First-principles data

Crystal & Symmetry & Case & Functional & Remark & Result \\
\hline
InBiS2(11-1) surface & P21/m & - & r2SCAN+rVV10 & - & E_surf 0.29 J m⁻² \\
Cd3Te2Se & Cc & - & HSE06+D3 & - & net magnetization 0.00 μ_B/atom \\
Cu2ZnGeTe2S2 & C2 & (111) surface & r²SCAN & may be polar & E_surf 0.43 J m⁻² \\
Au5Ca(111) surface & F-43m & - & r²SCAN & - & E_surf 0.85 J m⁻² \\
HfCa6O8(100) surface & Fm-3m & - & r2SCAN+rVV10 & from the mean of two faces 0.3 eV apart & semi-local DFT electron affinity (EA) 0.31 eV; ionisation potential from a semi-local functional 4.98 eV \\
Fe8N & I4/mmm & - & r²SCAN & - & volume per atom 11.2 Å³ per atom \\
Ga16Cu15LiTe16S16 & P1 & - & r2SCANh & - & formation energy from the elements -0.57 eV atom⁻¹ \\
matlockite-type SrBrF(001) surface & - & - & r2SCAN+rVV10 & - & semi-local DFT electron affinity (EA) 2.03 eV; ionisation potential from a semi-local functional 7.70 eV \\
Pb2TiO4 & Pnma & start: r²SCAN & G₀W₀@r2SCAN & - & minimum over k of E_c(k) − E_v(k) in r2SCAN-based G0W0 4.41 eV; energy difference between the lowest direct and fundamental quasiparticle gaps (G₀W₀, r²SCAN starting point) 0.48 eV \\
Ti15SiN16 & Im-3m & - & r²SCAN & - & formation energy from the elements -1.82 eV atom⁻¹ \\
AlFe6Ge & P4/mmm & - & r²SCAN & - & site magnetic moment (max.) 2.65 μ_B; J_s 1.77 T; spin polarization ratio at the Fermi energy (absolute value) 26 %; lowest energy among non-FM spin configurations, referenced to FM 115 meV per magnetic atom \\
InZn3CuS5(101) surface & C2221 & - & the study of adsorption in HSE06+D4 (starting from r2SCAN's structures) & - & adsorption energy ΔE_O calculated with HSE06+D4 2.42 eV; adsorption energy ΔE_S calculated with HSE06+D4 0.68 eV; ΔE_O* − ΔE_S* at the HSE06-D4 level 1.745 eV \\